| formula | space group | case | method | result |
|---|---|---|---|---|
| Ag-Zn-Ga compound Ag4Zn2Ga5 | C2/m, No. 12 | (001) slab, 18.9 Å film | r2SCAN+SOC | work function 4.41 eV |
| A15 Cr3Ir | - | - | r2SCAN | density of states within about 0.4 eV of the Fermi level 1.303 states/eV per atom |
| Ba-Ir-Sn compound BaIr2Sn2 | Fddd, No. 70 | - | r2SCAN | density of states within about 0.2 eV of the Fermi level 0.557 states/eV per atom |
| V-Cr-Mo-Al compound V6Cr3MoAl2 | I4mm, No. 107 | - | SevenNet-l3i5 (machine-learned potential) | bulk modulus 191 GPa |